## Mg2Mn3ScS8 (C2/m, No. 12), neutral manganese-site vacancy, 2a site (0, 0, 0), Mn-rich conditions
r2SCAN results
remark: ends as Mg on Mn's site beside a vacancy of Mg
change of net moment: 2.7 μB

## Sr5Ir3O12 (P-62m, No. 189), neutral iridium-site vacancy, Ir-rich growth conditions
r2SCAN results
remark: ends as Sr on Ir's site, 4.1 Å from a vacancy of Sr
change of net moment: 1 μB

## Ta2V3Si (P6_3/mmc, No. 194), neutral tantalum-site vacancy, Ta-rich growth conditions
r2SCAN results
remark: ends as V on Ta's site beside a vacancy of V
change of net moment: 0.0 μB

## TaW7 (Im-3m, No. 229), neutral tantalum-site vacancy, Ta-rich growth conditions
r2SCAN results
remark: ends as W on Ta's site beside a vacancy of W
change of net moment: 0.0 μB

## delafossite silver indium oxide, neutral indium-site vacancy, In-rich growth conditions
r2SCAN results
remark: ends as Ag on In's site beside a vacancy of Ag
change of net moment: 1 μB

## Hf6NiGa2 (P-62m), neutral Ga vacancy, Ga-rich
r2SCAN results
remark: ends as Ni on Ga's site, 4.8 Å from a vacancy of Ni
change of net moment: 0.0 μB

## CaNi2Si (P6_3/mmc, No. 194), neutral silicon-site vacancy, Si-rich growth conditions
r2SCAN results
remark: ends as Ni on Si's site, 4.6 Å from a vacancy of Ni
change of net moment: 0.0 μB

## Fe13Ga3 (Amm2), neutral Ga vacancy, site 2b at 0.5 0 0.53, Ga-rich
r2SCAN results
remark: ends as Fe on Ga's site beside a vacancy of Fe
change of net moment: 0.4 μB

## ScPdPtGa (F-43m, No. 216), neutral gallium-site vacancy, Ga-rich growth conditions
r2SCAN results
remark: ends as Pd on Ga's site beside a vacancy of Pd
change of net moment: 0.0 μB

## Zr5CuSn3 (P6_3/mcm, No. 193), neutral tin-site vacancy, Sn-rich growth conditions
r2SCAN results
remark: ends as Cu on Sn's site beside a vacancy of Cu
change of net moment: 0.0 μB

## Zr2Zn (I4/mmm, No. 139), neutral zirconium-site vacancy, Zr-rich growth conditions
r2SCAN results
remark: ends as Zn on Zr's site beside a vacancy of Zn
change of net moment: 0.0 μB

## Fe3Al2Ge (P6_3/mmc, No. 194), neutral aluminum-site vacancy, Al-rich growth conditions
r2SCAN results
remark: ends as another defect, in which one Fe atom has moved into the empty site
change of net moment: 6.5 μB

## L21 ScPd2Al, neutral aluminum-site vacancy, Al-rich growth conditions
r2SCAN results
remark: ends as Pd on Al's site beside a vacancy of Pd
change of net moment: 0.0 μB

## NiCu (P63/mmc), neutral Ni vacancy, Ni-rich
r2SCAN results
remark: ends as Cu on Ni's site beside a vacancy of Cu
change of net moment: 0.6 μB

## L12-ordered CuAu3, neutral gold-site vacancy, Au-rich growth conditions
r2SCAN results
remark: ends as Cu on Au's site, 4.9 Å from a vacancy of Cu
change of net moment: 0.0 μB

## AgMgVO4 (Pnma), neutral Mg vacancy, Mg-rich
r2SCAN results
remark: ends as Ag on Mg's site beside a vacancy of Ag
change of net moment: 0.0 μB

## In4AsP3 (P-43m), neutral In vacancy, In-rich
r2SCAN+rVV10 results
remark: ends as As on In's site beside a vacancy of As
change of net moment: 0.9 μB

## Zr5Os4Ag (P4/mmm), neutral Zr vacancy, site 2g at 0 0 0.39, Zr-rich
r2SCAN results
remark: ends as Ag on Zr's site beside a vacancy of Ag
change of net moment: 0.0 μB

## Y5Si2Bi (I4/mcm, No. 140), neutral bismuth-site vacancy, Bi-rich growth conditions
r2SCAN results
remark: ends as Si on Bi's site, 4.5 Å from a vacancy of Si
change of net moment: 0.6 μB

## LaFe9Si4 (I4/mcm), neutral Si vacancy, Si-rich
r2SCAN results
remark: ends as Fe on Si's site, 3.9 Å from a vacancy of Fe
change of net moment: 0.5 μB

## Sr4CaMn2O6S2 (P-4m2, No. 115), neutral strontium-site vacancy, Wyckoff position 2g (0, 0.5, 0.2), Sr-rich limit
r2SCAN results
remark: ends as Ca on Sr's site beside a vacancy of Ca
change of net moment: -2 μB

## chalcopyrite copper thiogallate (I-42d, No. 122), neutral gallium-site vacancy, Ga-rich growth conditions
r2SCAN results
remark: ends as Cu on Ga's site beside a vacancy of Cu
change of net moment: 0.8 μB

## AlSiCN (P3m1), neutral C vacancy, C-rich
r2SCAN results
change of net moment: 0.0 μB

## Ga2GeO4 (Ama2, No. 40), neutral gallium-site vacancy, Ga-rich growth conditions
r2SCAN results
remark: ends as Ge on Ga's site beside a vacancy of Ge
change of net moment: 1 μB

## Sr9Cu2Zn4O14 (C2/m, No. 12), neutral zinc-site vacancy, 4i, frac. coords. 0.39 0 0.8, μ_Zn at the Zn-rich limit
r2SCAN results
remark: ends as Cu on Zn's site, 4.7 Å from a vacancy of Cu
change of net moment: 0.0 μB

## Mg3TiNi2 (Fd-3m, No. 227), neutral titanium-site vacancy, Ti-rich growth conditions
r2SCAN results
remark: ends as Ni on Ti's site, 4.1 Å from a vacancy of Ni
change of net moment: 0.0 μB

## BiInO3 (Pna21), neutral In vacancy, In-rich
r2SCAN results
remark: ends as Bi on In's site beside a vacancy of Bi
change of net moment: 1 μB

## HfTi5N5 (C2/m, No. 12), neutral hafnium-site vacancy, Hf-rich growth conditions
r2SCAN results
remark: ends as Ti on Hf's site beside a vacancy of Ti
change of net moment: 0.0 μB

## Mn5SiB2 (I4/mcm, No. 140), neutral silicon-site vacancy, Si-rich growth conditions
r2SCAN results
remark: ends as B on Si's site beside a vacancy of B
change of net moment: -0.5 μB